At the DD-PBE0 on HSE06 geometries level, Mg on Al's site next to Ti on Al's site in wurtzite AlN (P63mc) (charge +1, spin 1/2, about Cs symmetry, nucleus: N with 4 Al at 1.89 to 1.90 Å, 2.91 Å from the atom with the most spin) shows an a_iso(¹⁴N) of 2.55 MHz, an axial part b of the ¹⁴N hyperfine interaction (A∥ = a_iso + 2b) of 3.42 MHz, a ¹⁴N NQCC of 0.42 MHz and a Voronoi spin population of the atom of 0.061 electrons.